KY5Ag4O10 (P63/mmc) was studied in DFT-r2SCAN, where its net moment equals 0.00 μB per atom. Rb3As7 (#148) was studied in r²SCAN+rVV10, where its density equals 3.91 g/cm³, its energy above competing phases equals 49 meV/atom and its cohesive energy equals 2.80 eV/atom. FePO4 (C2221) (start: r²SCAN) was studied in spin-polarised G₀W₀@r²SCAN (with PBEsol+U's spin-orbit coupling added), where its band gap by G0W0 from r2SCAN with spin-orbit coupling equals 4.93 eV, its splitting of the conduction edge between the spins by G0W0 from r2SCAN with spin-orbit coupling equals 0.00 eV and its margin from the conduction edge up to the lowest empty d level by G0W0 from r2SCAN with spin-orbit coupling equals 0.00 eV. Within r²SCAN+U, Sr2CoTiO6 (#225) is found to have a density of 5.60 g/cm³ and an energy above competing phases of 39 meV/atom. CsTlBa2I6 (#146) was studied in DFT-PBE, where its energy of formation equals -1.53 eV per atom. Within DFT-r2SCAN, LiTi2Al (#225) is found to have a volume of 16.3 Å³ per atom. RbLiSb2O6 (#148) was studied in r²SCAN+rVV10, where its volume equals 14.5 Å³ per atom. Within DFT-r2SCAN, YbZrF6 (Fm-3m) is found to have an electronic permittivity of 5.48, a lowest optical vibration at Γ of 18 cm⁻¹ and a highest vibration at Γ, with the longitudinal shift of 564 cm⁻¹. jadeite-type NaAlGe2O6 (#15) was studied in DFT-PBE, where its volume equals 11.6 Å³ per atom. Tl2CoVCl6 (Pc) was studied in r²SCAN+U+rVV10, where its density equals 5.02 g/cm³ and its energy above competing phases equals 3 meV/atom. Within r²SCAN+U, Mn2O3(OH) (C2/m) is found to have a density of 4.03 g/cm³ and an energy above competing phases of 28 meV/atom. Rh2NbIn (Fm-3m) was studied in DFT-r2SCAN, where its largest atomic moment equals 0.40 μB, its magnetisation equals 0.20 T, its size of the spin polarisation at Fermi level equals 10 % and its lead of parallel spins over the best other order equals 5.9 meV per magnetic atom.